{"compound": "orthorhombic Sc(C2N3)(CN2)", "space_group": "Pmma", "method": "r²SCAN+rVV10", "volume [Å³ per atom]": 16.7}